Within RPBE, Ag segregant at the Σ11 (113)[11̄0] STGB in fcc Ir (one solute atom per 0.86 nm²) (remark: the same calculation in r2SCAN missed its lab check) is found to have a segregation energy from a substitutional site in bulk Ir (negative if bound) (most stable site) of -0.43 eV.